At the HSE06 level, the (Si$_{\mathrm{Hf}}$ + Sc$_{\mathrm{Hf}}$) complex in baddeleyite-type HfO$_{2}$ (ground-state structure at each charge state q) (remark: the supercell may bias an open shell's anisotropy; not checked against measurements) shows a ∂E^f/∂ε$_{biax}$, (001) plane, tensile ε > 0, q = -2, E$_{F}$ = VBM of -87 meV/% and a strain derivative of the defect formation energy under uniaxial tension along [100], charge state -2, Fermi level at the VBM of -120 meV/%.